First-principles data

compound	theory	remark	ledge-diffusion hop rate per path along the step bottom at 25 °C [s⁻¹]	ledge-diffusion hop rate per path along the step bottom at 100 °C [s⁻¹]	ledge-diffusion hop rate per path along the step bottom at 250 °C [s⁻¹]	ledge-diffusion hop rate per path along the step bottom at 400 °C [s⁻¹]
one Bi adatom at the triangular-microfaceted B step of the Pd(111) surface	transition-state theory on RPBE with PBEsol's prefactor	the same calculation in r2SCAN+rVV10 missed its lab check on barriers; the slab's magnetism may be an artefact	9100	400000	3e+07	3.3e+08
a single In adatom at a close-packed step of Rh(100)	transition-state theory on RPBE with PBEsol's prefactor	the same calculation in r2SCAN+rVV10 missed its lab check on barriers	1.2e+07	1.4e+08	2.3e+09	1.1e+10